Computed values

[PBE0-D3(BJ)] gaseous [Lu(OMe)3]2: shortest Lu-O distance (centre to ligand) = 1.986 Å, longest Lu-O distance (centre to ligand) = 2.186 Å, intrinsic atomic orbital charge on the central Lu = 1.30 e, Bader charge on the central Lu = 2.21 e, distance between the two central atoms = 3.389 Å
[r2SCAN + harmonic transition-state theory] unsaturated bond on a C atom bonded to three Si atoms, close to the interface of SiO₂ on the polar faces of 4H-SiC, model 3, 0.8 Å into the 4H-SiC from interface 2, the C face, (000-1), of 4H-SiC against SiO2, total charge 0, reaction: C• + H2 → C-H + H (remark: one path at one site in one model; only H's modes are counted; no tunnelling; the same calculation in HSE06 missed its lab check): kinetic isotope effect on the reverse rate, hydrogen over deuterium (at 125 °C) = 2.4, kinetic isotope effect on the reverse rate, hydrogen over deuterium (at 400 °C) = 1.9
[r2SCAN+rVV10 on rescaled r2SCAN geometries] cubic HfC (Fm-3m), Hᵢ center, ground-state configuration, H adjacent to 1 C, H₂ gas as the H reservoir (remark: not checked against measurements): solution energy (without zero-point energy) = 0.78 eV, solution energy (with zero-point energy from r2SCAN) = 0.95 eV
[r2SCAN+rVV10//rev-vdW-DF2] dissociation of adsorbed SiH₃F into SiH₃* and F* on Si-terminated t-WSi₂(112) (tetragonal) (remark: not checked against measurements): reaction energy (each species adsorbed separately) = -1.39 eV
[rev-vdW-DF2//r2SCAN+rVV10] clean molybdenum (110) surface, reaction [C4H10O3P]* + Mo(cht)(CO)3 → [C4H10O3P]Mo(cht)(CO)2* + CO (Mo(cht)(CO)3 = tricarbonyl(cycloheptatriene)molybdenum) at a full inhibitor layer of butylphosphonic acid (bound by BuPO3H2 → PC4H10O3* + ½ H2; 5.9 per nm²), slab cell with a surface area of 1.54 nm² (remark: not checked against measurements; from a constrained structure, not a true saddle): transition-state energy (relative to the separated reactants) = 6.87 eV, activation barrier (from the adsorbed state) = 7.30 eV
[HSE06 on r2SCAN+rVV10 geometries] monoclinic (P21/c) ZrO2 with Ga on 12.5% of the cation sites and compensating vacancies on 3.12% of the O sites, clamped to the polar phase's (001) plane at 0% biaxial strain, in its own lowest orientation, one quasi-random Zr28Ga4O62 cell (remark: not checked against measurements): calculated band gap (counting any defect levels) = 5.24 eV
[a collision-limit estimate on ωB97M-V//PBE0-D3(BJ)] gas-phase reaction SbMe2(iPr) → SbMe2 + iPr (remark: not checked against measurements): log10 of an upper bound on the high-pressure rate constant in s⁻¹ (200 °C) = -4.6, log10 of an upper bound on the high-pressure rate constant in s⁻¹ (300 °C) = -0.3, log10 of an upper bound on the high-pressure rate constant in s⁻¹ (400 °C) = 2.6
[RPBE-D3//r2SCAN+rVV10] CO adsorbed on an α-cristobalite SiO₂(101) slab carrying 4.9 Si-CH₃ per nm², adsorbed as the whole molecule, 0.61 per square nanometre (remark: not checked against measurements; at best metastable, as a reacted form is lower in r2SCAN+rVV10): adsorption energy (negative if bound) = -0.15 eV